Ru(0001) deposited on Ta-terminated TaN(101̄2) (tungsten carbide type)
functional: r2SCAN+rVV10
interface separation energy: 4.89 J m⁻²
work of adhesion W_ad (at most 2γ_metal): 4.89 J m⁻²
wetting angle θ: 59.4 °
interlayer distance at the interface: 1.76 angstrom

bilayer with MoₓW₁₋ₓTe₂ (x = 0.25) on top of MoSe₂
functional: r2SCAN+rVV10 with HSE06 band edges
remark: this method failed a lab check: barrier for holes
VBO (MoSe₂ − Mo₀.₂₅W₀.₇₅Te₂): -0.727 eV

Fm-3m Cu(100) on R-3 CaMgC2O6(10-14)
functional: r2SCAN+rVV10
smallest cross-interface atomic separation: 2.18 angstrom
dipole potential step across the interface: 0.978 eV

InGaAs₂(100) [P4̄m2] [zincblende (110)]/Ba₂PCl(101̄4) [R3̄m] heterointerface
functional: r2SCAN+rVV10 with HSE06 band edges
VBO (InGaAs₂ − Ba₂PCl): -0.0154 eV
CBO (InGaAs₂ − Ba₂PCl): -1.27 eV

Pd(111) deposited on Sr-terminated orthorhombic perovskite-type SrHfO₃(101)
functional: r2SCAN+rVV10 with HSE06 band edges
n-type SBH: 3.27 eV

TbMg(110) [Pm3̄m]/ZnS(110) [F4̄3m] interface
functional: r2SCAN+rVV10
remark: this method failed a lab check: work of separation
work of separation per unit area: 2.03 J m⁻²

LiZn(111) [Fd3̄m]/Co(0001) [P6₃/mmc] interface
functional: r2SCAN+rVV10
work of separation per unit area: 2.40 J m⁻²
smallest cross-interface atomic separation: 2.45 angstrom
ΔΦ (LiZn relative to Co): -2.11 eV

Sm₂O₂S(011̄1) [P3̄m1]/GaN(112̄0) [P6₃mc] interface
functional: r2SCAN+rVV10
work of separation per unit area: 1.41 J m⁻²
smallest cross-interface atomic separation: 1.93 angstrom
dipole potential step across the interface: -1.16 eV

Si₁₋ₓGeₓ (x = 0.78125)/Si₁₋ₓSnₓ (x = 0.125) heterojunction on a (110) Si₀.₂₅Ge₀.₇₅ substrate
functional: HSE06 with spin–orbit coupling
CBO (Si₀.₈₇₅Sn₀.₁₂₅ − Si₀.₂₁₈₇₅Ge₀.₇₈₁₂₅): -0.374 eV
VBO (Si₀.₂₁₈₇₅Ge₀.₇₈₁₂₅ − Si₀.₈₇₅Sn₀.₁₂₅): 0.282 eV
calculated band gap of Si₀.₂₁₈₇₅Ge₀.₇₈₁₂₅: 0.937 eV
calculated band gap of Si₀.₈₇₅Sn₀.₁₂₅: 0.845 eV

β-AlInₓGa₁₋ₓO₃ (x = 0.5)/β-Al₀.₇₅In₀.₅Ga₀.₇₅O₃ heterojunction on a (2̄01) β-Ga₂O₃ substrate
functional: a dielectric-dependent hybrid with spin–orbit coupling
CBO (β-Al₀.₇₅In₀.₅Ga₀.₇₅O₃ − β-AlIn₀.₅Ga₀.₅O₃): -0.0919 eV
calculated band gap of β-AlIn₀.₅Ga₀.₅O₃: 5.13 eV
calculated band gap of β-Al₀.₇₅In₀.₅Ga₀.₇₅O₃: 4.97 eV

Ti3V2Ge3 in P63/mcm, (10-12) surface
functional: DFT-r2SCAN
surface energy σ: 2.0 J m⁻²

NbIr₃(100) [Pm3̄m]/Pt₂Si(100) [I4/mmm] interface, coincidence cell 2
functional: r2SCAN+rVV10
work of separation per unit area: 4.49 J m⁻²
smallest cross-interface atomic separation: 2.36 angstrom
ΔΦ (NbIr₃ relative to Pt₂Si): -0.303 eV

BaMoO₄(001) [I4₁/a]/BaO₂(001) [I4/mmm] heterointerface
functional: r2SCAN+rVV10 with HSE06 band edges
VBO (BaMoO₄ − BaO₂): -1.81 eV
CBO (BaMoO₄ − BaO₂): -0.142 eV

bilayer with BiTeI on top of ZnPS₃
functional: HSE06 with r2SCAN's spin-orbit shift
calculated band gap of ZnPS₃: 3.43 eV
calculated band gap of BiTeI: 1.17 eV

Ac(100) [Fm3̄m]/BaO(100) [Fm3̄m] interface
functional: r2SCAN+rVV10
smallest cross-interface atomic separation: 2.46 angstrom
dipole potential step across the interface: 1.85 eV

GaAsO₄(011̄2) [P3₁21] covered by ScB₂(101̄1) [P6/mmm]
functional: r2SCAN+rVV10 with HSE06 band edges
remark: this method failed a lab check: a barrier's change between two metals on one substrate
n-type SBH: 0.923 eV
p-type SBH: 4.39 eV